First-principles data

Compound  Symmetry  Case  Functional  Remark  Result
BeZn3S4(100) surface  I-42m, No. 121  13.1 Å thin film  DFT-HSE06  -  theoretical band gap 2.35 eV
Li2IrI2Br4  C2/m, No. 12  -  PBEsol+SOC  doubtful: it includes the strain energy of another functional's geometry  energy of mixing from Li2IrBr6 and Li2IrI6 in the P-31m structure -1.685 meV/atom